Calculated properties

formula & space group & functional & result \\
\hline
La-Pd-Ga compound LaPdGa$_{2}$ & Cmcm, orthorhombic & PET-MAD-S 1.6 (machine-learned potential) & volume 21.4 Å³/atom \\
ScCu3P2 & P-3m1 & DFT (PBEsol) & volume 13.5 Å³/atom \\
ClHSZr & R3m, rhombohedral & r2SCAN+D3(BJ) & electron effective mass 1.03 m_e \\
Ru-Pt-Ag-Cu compound RuPt$_{2}$AgCu$_{4}$ & R$\bar{3}$m, rhombohedral & BEEF-vdW & magnetic moment 0.26 μB/atom \\
nickel ruthenium tantalum oxide (Ni$_{2}$RuTaO$_{6}$) & R3, rhombohedral & r2SCAN meta-GGA & spin polarisation near the Fermi level -99.86 %; largest spin moment on one atom 1.629 μB \\
cesium indium sulfide (CsInS$_{2}$) & R$\bar{3}$m, rhombohedral & r2SCAN meta-GGA & volume 27.1 Å³/atom \\
copper indium aluminum oxide (CuIn$_{4}$AlO$_{8}$) & F$\bar{4}$3m, cubic & BEEF-vdW & density of states within about 0.4 eV of the Fermi level 0.439 states/eV per atom; largest spin moment on one atom 0.170 μB \\
anti-CdI2-type OTi$_{2}$ & - & GFN1-xTB (tight binding) & density of states within about 0.2 eV of the Fermi level 2.302 states/eV per atom; mean Fermi velocity 0.797 10⁵ m/s \\